Computed values

With HSE06 on r²SCAN geometries, we obtain for a Ga atom (bonded to 4 O at 1.83 to 1.93 Å) in a-InGaO (In:Ga = 2:1) (melt-quench model no. 2, without defects) (remark: such values missed their lab check; a learned potential made the glass; the sign means little, as η is near 1) a gallium-71 quadrupolar coupling C_Q of -17.2 MHz.

Calculations on a Zn atom (bonded to 4 O at 1.94 to 2.11 Å) in non-crystalline In–Ga–Zn oxide with [In]:[Ga]:[Zn] = 2:1:1 (melt-quench model no. 1, without defects) with r2SCAN (remark: such values missed their lab check; a learned potential made the glass) yield a C_Q(⁶⁷Zn) of 31.2 MHz and a η (EFG) of 0.40.

Calculations on the RhCl(OH)⁺ + Cl + 2e⁻ channel in electron ionization of gaseous RhCl₂(OH) with CCSD(T)//ωB97X-D3(BJ) (remark: not checked against measurements; some of this molecule's thresholds have a large triples correction; a ground state's spin is unsure) yield a thermochemical threshold at 0 K of 12.06 eV.

Calculations on Zn-Zr co-doped wurtzite AlN with 8.33% Zn and 8.33% Zr on the cation sites ((0001)-oriented film at +3% biaxial strain, single Al₄₀Zn₄Zr₄N₄₈ special quasirandom structure, monodomain) with LDA (remark: not checked against measurements) yield an elastic stiffness constant C11 of 311 GPa, an elastic stiffness constant C12 of 114 GPa, an elastic stiffness constant C13 of 119 GPa, an elastic stiffness constant C33 of 221 GPa and an elastic stiffness constant C44 of 113 GPa.